DFT results

| Compound | Case | Method | Remark | Result |
|---|---|---|---|---|
| bare ruthenium(0001) | reaction [C4H9S]* + HfI4 → I* + [C4H9S]HfI3 at a full inhibitor layer of butanethiol (bound by BuSH → C4H9S* + ½ H2; 5.7 per nm²), less one molecule per cell,, 1.57 nm² periodic slab model | rev-vdW-DF2//r2SCAN+rVV10 | not checked against measurements; the separated products may be too high | reaction energy between isolated reactants and isolated products 0.19 eV |
| *MoF6 + *Al → *MoF5 + *AlF on Mo(111) | - | rev-vdW-DF2 | this method puts whole depositions too far uphill | reaction energy relative to isolated adsorbed species, without coadsorbate interactions -2.54 eV |